Task: estimate the r²SCAN result for PdPtCu2 (Cmmm).
Answer: Bader volume averaged over Pd sites 15.2 Å3, Bader volume averaged over Pt sites 17.3 Å3 and Bader volume averaged over Cu sites 10.5 Å3

Task: estimate the r²SCAN result for Ti3AuO (Cmcm).
Answer: Bader volume averaged over Ti sites 11.3 Å3, Bader volume averaged over Au sites 26.6 Å3 and Bader volume averaged over O sites 10.1 Å3

Q: What does r²SCAN give for NiAu4Zn2 (I4/mmm)?
A: The Bader volume averaged over Ni sites is 11.4 Å3, the Bader volume averaged over Au sites is 20.0 Å3 and the Bader volume averaged over Zn sites is 11.7 Å3.

Task: estimate the r2SCAN+rVV10 result for Sb2I2F11 (C2).
Answer: Bader volume averaged over Sb sites 8.3 Å3, Bader volume averaged over I sites 35.3 Å3 and Bader volume averaged over F sites 15.5 Å3

Task: estimate the r²SCAN result for CuNiGeS4 (Imma).
Answer: Bader volume averaged over Cu sites 13.5 Å3, Bader volume averaged over Ni sites 9.7 Å3, Bader volume averaged over Ge sites 10.8 Å3 and Bader volume averaged over S sites 20.9 Å3

Q: What does r²SCAN give for Sm3Si2O6Cl5 (C2/m)?
A: The Bader volume averaged over Sm sites is 16.5 Å3, the Bader volume averaged over Si sites is 2.7 Å3, the Bader volume averaged over O sites is 16.4 Å3 and the Bader volume averaged over Cl sites is 33.1 Å3.

Q: What does r²SCAN give for RuRh4Al5 (P4/mmm)?
A: The Bader volume averaged over Ru sites is 22.0 Å3, the Bader volume averaged over Rh sites is 21.3 Å3 and the Bader volume averaged over Al sites is 5.0 Å3.

Q: What does r2SCAN+rVV10 give for Rb2Pu2ZrTe6 (C2/m)?
A: The Bader volume averaged over Rb sites is 30.5 Å3, the Bader volume averaged over Pu sites is 23.3 Å3, the Bader volume averaged over Zr sites is 15.4 Å3 and the Bader volume averaged over Te sites is 48.7 Å3.

Q: What does r²SCAN give for ZrMnAu4 (P4/mmm)?
A: The Bader volume averaged over Zr sites is 13.2 Å3, the Bader volume averaged over Mn sites is 11.3 Å3 and the Bader volume averaged over Au sites is 20.7 Å3.

Task: estimate the r²SCAN result for Ca2Ag2Sn (C2/c).
Answer: Bader volume averaged over Ca sites 15.2 Å3, Bader volume averaged over Ag sites 28.1 Å3 and Bader volume averaged over Sn sites 37.0 Å3

Task: estimate the r2SCAN+rVV10 result for MgCdTe2 (I-42d).
Answer: Bader volume averaged over Mg sites 7.6 Å3, Bader volume averaged over Cd sites 24.5 Å3 and Bader volume averaged over Te sites 51.9 Å3

Q: What does r2SCAN+U give for AcCuPuO6 (C2)?
A: The Bader volume averaged over Cu sites is 9.5 Å3, the Bader volume averaged over Ac sites is 22.8 Å3, the Bader volume averaged over Pu sites is 12.9 Å3 and the Bader volume averaged over O sites is 15.0 Å3.

Task: estimate the r²SCAN result for Zr4Sb2AsP (P-3m1).
Answer: Bader volume averaged over Zr sites 15.0 Å3, Bader volume averaged over Sb sites 32.1 Å3, Bader volume averaged over As sites 26.1 Å3 and Bader volume averaged over P sites 24.4 Å3

Q: What does r²SCAN give for Sc5Pd4Cu (P4/mmm)?
A: The Bader volume averaged over Sc sites is 11.0 Å3, the Bader volume averaged over Pd sites is 24.9 Å3 and the Bader volume averaged over Cu sites is 22.2 Å3.

Q: What does r²SCAN give for T1-phase NaNbO3 (Cmcm)?
A: The Bader volume averaged over Na sites is 8.1 Å3, the Bader volume averaged over Nb sites is 8.8 Å3 and the Bader volume averaged over O sites is 14.0 Å3.

Q: What does r2SCAN+rVV10 give for SrAg2TeSe4 (Imma)?
A: The Bader volume averaged over Ag sites is 19.9 Å3, the Bader volume averaged over Sr sites is 18.3 Å3, the Bader volume averaged over Te sites is 24.8 Å3 and the Bader volume averaged over Se sites is 28.5 Å3.

Task: estimate the r2SCAN+rVV10 result for Ti5S8 (Cm).
Answer: Bader volume averaged over Ti sites 9.1 Å3 and Bader volume averaged over S sites 23.7 Å3

Task: estimate the r²SCAN result for BaPdMoO6 (P312).
Answer: Bader volume averaged over Ba sites 25.7 Å3, Bader volume averaged over Pd sites 11.2 Å3, Bader volume averaged over Mo sites 8.6 Å3 and Bader volume averaged over O sites 15.0 Å3

Task: estimate the r2SCAN+U result for FeTi4(PO4)6 (C2).
Answer: Bader volume averaged over Fe sites 11.1 Å3, Bader volume averaged over Ti sites 6.7 Å3, Bader volume averaged over P sites 2.8 Å3 and Bader volume averaged over O sites 15.7 Å3

Task: estimate the r2SCAN+rVV10 result for FrAuBr2Cl (I4/mmm).
Answer: Bader volume averaged over Fr sites 42.7 Å3, Bader volume averaged over Au sites 21.2 Å3, Bader volume averaged over Br sites 33.9 Å3 and Bader volume averaged over Cl sites 30.9 Å3

Q: What does r²SCAN give for La6Al2SiS14 (P3)?
A: The Bader volume averaged over La sites is 20.8 Å3, the Bader volume averaged over Al sites is 5.0 Å3, the Bader volume averaged over Si sites is 5.5 Å3 and the Bader volume averaged over S sites is 28.6 Å3.

Task: estimate the r2SCAN+rVV10 result for C22H27Cl2NSn (C2).
Answer: Bader volume averaged over N sites 7.3 Å3, Bader volume averaged over H sites 6.5 Å3, Bader volume averaged over Sn sites 16.6 Å3, Bader volume averaged over C sites 11.3 Å3 and Bader volume averaged over Cl sites 33.5 Å3

Task: estimate the r²SCAN result for Na3Cd3OsO8 (R-3m).
Answer: Bader volume averaged over Na sites 8.2 Å3, Bader volume averaged over Cd sites 15.7 Å3, Bader volume averaged over Os sites 9.4 Å3 and Bader volume averaged over O sites 14.9 Å3

Task: estimate the r2SCAN+U result for Tl3UCl7 (P1).
Answer: Bader volume averaged over Tl sites 33.1 Å3, Bader volume averaged over U sites 18.9 Å3 and Bader volume averaged over Cl sites 32.0 Å3